Computed values

[LDA] Zn3Mg3S4Se2 (Cm, monoclinic), antimony on the selenium site (next to 2 Mg and 2 Zn), 1 of 6 replaced: total magnetization of the cell = 1 μB, largest local magnetic moment (spin contribution) = 0.676 μB
[r²SCAN] (001)-oriented K2NiF4-type dicalcium silicate surface, 11.6 Å slab: computed smallest direct gap = 3.917 eV
[rev-vdW-DF2] AlGaGe2S6 (P312): directionally averaged hole effective mass (harmonic mean) = 0.972 m0, median of the energy distribution of optical transitions = 4.910 eV, formation energy referenced to the P-31m phases of AlGeS3 and GaGeS3 = 0.709 meV per atom
[LDA] SnZrSe4 (Imm2, orthorhombic): computed E_gap = 0.00 eV
[r²SCAN+D3(BJ)] (100)-oriented CuSr2Ge2O7 surface (P-421m, tetragonal), 12.4 Å slab: E_surf = 1.25 J/m2
[HSE06] NiHf5Sb3 (P63/mcm, hexagonal): density of electronic states g(E) within roughly 0.4 eV on either side of the Fermi level = 0.499 states/eV per atom
[r²SCAN] Pb2SnS2Te (P-3m1), (10-10) surface, 11.1 Å film (remark: doubtful: the cell's symmetry or starting geometry may have kept it from a lower structure): computed smallest direct gap = 1.040 eV
[r²SCAN] V3Ti3W2Si8 (Pmm2, orthorhombic), zirconium on the tungsten site (next to 6 Si, 2 Ti and 4 W), 1 of 4 replaced: substitution energy = -0.41 eV
[r²SCAN] Ge2Sb3O10 (C2/m, monoclinic): V/N = 12.0 Å³/atom
[HLE17] CrClBr2 (C2/m, monoclinic), isolated sheet, 2 layers thick: computed E_gap = 1.48 eV
[r²SCAN] Pd2IrTe6 (P-31m, trigonal): density of electronic states g(E) within roughly 0.2 eV on either side of the Fermi level = 0.355 states/eV per atom
[PBEsol] PtSbAs (P21/c): V/N = 20.9 Å³/atom
[r²SCAN+rVV10] ZnLi2GeSe4 (Pc, monoclinic), magnesium on the lithium site (site 1 of 2), 1 of 8 replaced: computed largest eigenvalue gap in the neighborhood of the Fermi level = 1.963 eV, computed highest occupied to lowest unoccupied eigenvalue gap = 0.000 eV [observed: undoped ZnLi2GeSe4 (monoclinic, Pc): band gap 2.5 eV (approximate value)]
[HSE06] HfAu2Zn (Fm-3m), (110) surface, 9.2 Å film: density of electronic states g(E) within roughly 0.2 eV on either side of the Fermi level = 0.411 states/eV per atom
[r²SCAN+D3(BJ)] (10-11)-oriented ilmenite-type zinc metagermanate surface (R-3, rhombohedral), 12.4 Å slab: E_surf = 1.79 J/m2
[r²SCAN] InCu3 (P63/mmc, hexagonal): E_f = -0.01 eV atom⁻¹
[r²SCAN] Sr2AuN (R3m), (11-20) surface, 3.8 Å film: electron affinity = 1.71 eV
[vdW-DF3-opt1] In4As3Sb (Pmm2, orthorhombic), germanium on the indium site (next to 4 As), 1 of 16 replaced: computed highest occupied to lowest unoccupied eigenvalue gap = 0.000 eV
[PBEsol] Mn2LiNa3Br4Cl4 (Pm, monoclinic): V/N = 24.9 Å³/atom
[HSE06] (001)-oriented ZnNi2Y surface (Pmma, orthorhombic), 6.5 Å slab (remark: doubtful): work function = 3.46 eV
[PBEsol] Sc4P3Te (P63/mmc, hexagonal), nitrogen on the phosphorus site (site 1 of 2), 1 of 18 replaced: density of electronic states g(E) within roughly 0.4 eV on either side of the Fermi level = 0.252 states/eV per atom
[HSE03] TiZrHf2Te8 (C2/m, monoclinic), isolated sheet, 2 layers thick: computed E_gap = 0.00 eV
[HSE06] NiRh5, (110)-oriented film, thickness ≈ 8 Å, indexed as {100} in the underlying cubic cell: density of electronic states g(E) within roughly 0.2 eV on either side of the Fermi level = 1.499 states/eV per atom
[PET-MAD-S 1.6 (machine-learned potential)] Ga4P3Sb (Amm2, orthorhombic), arsenic on the antimony site, 1 of 4 replaced: substitution energy = -0.92 eV
[BEEF-vdW] epsilon-tetramanganese nitride: density of electronic states g(E) within roughly 0.4 eV on either side of the Fermi level = 1.295 states/eV per atom, spin polarisation near the Fermi level = 24.00 %, largest local magnetic moment (spin contribution) = 3.491 μB [observed: ordered moment 0.9 μB (for Mn, face-centre site)]
[MS0] Ta5Te2, niobium on the tantalum site (next to 13 Ta and 1 Te) in a sheet, 1 of 20 replaced: density of electronic states g(E) within roughly 0.4 eV on either side of the Fermi level = 0.719 states/eV per atom
[PBEsol] As2Te3 (arsenic telluride), chlorine on the tellurium site (3-fold site) in a sheet, Cl doping level: 16.7% (remark: doubtful): total magnetization of the cell = 0.419 μB, largest local magnetic moment (spin contribution) = 0.087 μB
[r²SCAN+SOC] (010)-oriented AlAg2 surface (P21/m, monoclinic), 7.5 Å slab: work function = 4.21 eV
[OFR2] (101)-oriented ZnNb4Si surface (P4/mcc, tetragonal), 7.8 Å slab: computed E_gap = 0.00 eV
[PBEsol] RuNb2Si2 (C2/m, monoclinic), neutral niobium-site vacancy, supercell size: 30 atoms, reference: pure elements: ΔEf = 3.22 eV
[r²SCAN] vacancy-ordered double perovskite Rb2HfCl6 (Fm-3m): V/N = 29.4 Å³/atom
[r²SCAN] Fe5MnCoNi5 (Cm): density of electronic states g(E) within roughly 0.4 eV on either side of the Fermi level = 0.663 states/eV per atom, spin polarisation near the Fermi level = -59.10 %, largest local magnetic moment (spin contribution) = 3.574 μB